AlGaPSb (Pmm2, orthorhombic), biaxially strained by +2% in the (010) plane, cell otherwise fixed; WC (remark: doubtful: the gap is so narrow that the bands may be crossed or inverted); theoretical E_g 0.03 eV
TaSbO5 (I4mm, tetragonal), external pressure of 1.5 GPa; GGA-PBEsol; theoretical lowest direct bandgap 1.945 eV
AuMn (C2/m, monoclinic), (100) biaxial strain, ε = -1.5%; GGA-PBEsol; unit-cell parameter a 4.894 angstrom; lattice parameter b 2.889 angstrom; calculated density 13.66 g/cm³; mean nearest-neighbor separation 2.718 angstrom; d_min(Au–first shell) 2.718 angstrom; largest Au–ligand distance in the first coordination shell 2.889 angstrom
Al3Ga2InAs6 (Pm, monoclinic); PET-MAD-S 1.6+D3(BJ) (machine-learned potential); volume 23.4 Å³/atom